Task: estimate the DFT-r2SCAN result for spinel-type lithium molybdate.
Answer: density 3.88 g/cm³, energy above competing phases 15 meV/atom and cohesive energy 5.19 eV/atom
When Li2MoO4 (R-3) is measured, the density is 3.03 g/cm³ (single crystal).

Task: estimate the r²SCAN+D4 result for tetragonal Ra₂P [I4̄2d].
Answer: bulk modulus 20 GPa

Q: What does r²SCAN+rVV10 give for monoclinic B₁₄As₃P₁₁(311̄) surface [C2] (remark: may be polar)?
A: The surface energy is 2.49 J/m².

Task: estimate the DFT-r2SCAN result for orthorhombic Co₂MoHfSi₂(102) surface [Pmc2₁] (remark: on the HfSi side of (102), next to Co, Hf and Si, at a higher saddle than the lowest, with the bond at 1.87 Å).
Answer: transition-state energy for splitting N2 in r2SCAN 0.12 eV

Task: estimate the r²SCAN+rVV10 result for monoclinic Ta₂Cs₂Te₃S₃ [C2].
Answer: calculated band gap 0.00 eV

Task: estimate the r²SCAN, against HSE06's band edges result for Cl at an interstitial site (Clᵢ) in tetragonal lutetium pyrogermanate [P4₁2₁2].
Answer: defect's donor level, below the conduction-band bottom 3.10 eV, defect's acceptor level, above the valence-band top 2.54 eV and defect's deepest level, from the nearer band edge 2.54 eV

Q: What does DFT-PBEsol give for monoclinic Zr₃₅Al₁₂N₂₅ [C2/m]?
A: The shear modulus is 120 GPa and the Young's modulus is 297 GPa.

Task: estimate the DFT-HSE06 result for Bi2S3 [R-3m].
Answer: calculated least direct gap 1.14 eV and calculated band gap with spin-orbit coupling 0.44 eV
When Bi2S3 (Pnma) is measured, the smallest direct gap is 1.7 eV (electrodeposited film). When Bi2S3 (orthorhombic, Pnma) is measured, the band gap is 1.3 eV.

Task: estimate the DFT-r2SCAN result for a neutral missing O atom (VO) in monoclinic Ta₃NbO₂₀As₄ [P2₁].
Answer: change of the net moment by a vacancy 0.00 μB

Task: estimate the r²SCAN+rVV10 result for tetragonal SnY₂BaOS [P4/nmm].
Answer: surface energy of the lowest termination of the easiest face 0.39 J/m² and work function of the lowest termination of the easiest face 1.75 eV

Q: What does r²SCAN+rVV10 give for monoclinic BiLuLi₂Te₄(101̄) surface [P2/m]?
A: The surface energy is 0.41 J/m².

Q: What does DFT-r2SCAN give for tetragonal ZrHf₂N₄(112) surface [I4̄2d]?
A: The surface energy is 2.09 J/m².